{"compound": "C₁₄H₁₀CuN₂O₁₁Sr", "space_group": "#2", "method": "r2SCAN+rVV10", "net spin moment [Bohr magnetons per atom]": 0.0}
{"compound": "C12H14CuN4O5", "space_group": "C2", "method": "r2SCAN+rVV10", "net spin moment [Bohr magnetons per atom]": 0.0}